Calculations on a 2D slab of NbS2Se2W with PBE (remark: doubtful) yield a vacuum work function of 5.38 eV.

Calculations on a 2D slab of NbS2 with PBE yield a vacuum work function of 5.29 eV.

Calculations on a 2D slab of NbSSe (+1.5% in-plane biaxial strain) with PBE (remark: doubtful) yield a vacuum work function of 5.69 eV.

With optB88-vdW, we obtain for a 2D slab of CrSe4Ta a vacuum work function of 5.37 eV.

Calculations on a 2D slab of Nb3S4Se4W (uniaxially strained in-plane by +1%, normal to a shortest lattice vector) with LDA (remark: doubtful) yield a vacuum work function of 5.80 eV.

Calculations on a 2D slab of Te2Zr (ε = +1% along the shortest lattice translation, zero transverse strain) with PBE yield a vacuum work function of 4.82 eV.

With PBE, we obtain for a 2D slab of MoTe4W a vacuum work function of 4.41 eV.

With LDA, we obtain for a sheet of ZrVS4 a vacuum work function of 5.92 eV.

With PBE, we obtain for a 2D slab of ClOTi (constrained to the VOCl lattice) a vacuum work function of 4.98 eV.

Calculations on a 2D slab of Te2Ti with PBE yield a vacuum work function of 4.86 eV.

With LDA, we obtain for a 2D slab of GeHgSe3 (remark: doubtful) a vacuum work function of 6.05 eV.

With PBEsol, we obtain for a 2D slab of AsBrCd2 (uniaxially strained in-plane by +1.6%, normal to a shortest lattice vector) a vacuum work function of 4.69 eV.